DFT results

one CH4 molecule on free-standing monolayer h-BN with a ten-atom hole (two fused rings) whose 8 rim atoms each carry one H, defect relaxes to a structure with nonequivalent sides, one referred to as upper, at the TS for threading through by HSE06-D3(BJ) on r2SCAN+rVV10 geometries -> computed Γ–Γ electronic gap with 94 membrane atoms per supercell 5.59 eV